| Formula | System | Method | Remark | Result |
|---|---|---|---|---|
| reaction N2H4* → NH2NH* + H* on Ru(10-15) precovered with 0.6 p-cymene per nm² | 1.69 nm² cell, cymene: p-cymene | harmonic transition-state theory on RPBE//rev-vdW-DF2 | the search may have missed a lower arrangement of the layer | decadic logarithm of the forward rate coefficient in s⁻¹ at 200 °C 7.5; decadic logarithm of the forward rate coefficient in s⁻¹ at 300 °C 8.5; decadic logarithm of the forward rate coefficient in s⁻¹ at 400 °C 9.2; log₁₀(k_−1/s⁻¹), reverse step, per site with θ = 1 for each reacting adsorbate, T = 300 °C 5.9 |
| V_O–NH complex near the a-Al2O3/β-Ga2O3(-201) interface | d_int = 1.1 Å (in a-Al2O3, from interface #1) | HISS | one site in one model; a metastable level in HSE06; the glass itself may hold the carrier; the passivant doesn't stay bonded at the defect; includes a wider rearrangement of the stack; the same calculation in HSE06 missed its lab check | ε(+4/+3) − E_VBM(β-Ga2O3) 0.74 eV |
| gas-phase dissociative electron attachment e⁻ + NbF4(NHMe) → NbF3(NHMe)⁻ + F | - | CCSD(T)//ωB97X-D3(BJ) | not checked against measurements | thermochemical reaction threshold ΔE(0 K) 4.31 eV |
| a single Mn adatom on Pt(100) | - | r²SCAN+rVV10 | - | energy change for site exchange with a surface atom 0.231 eV |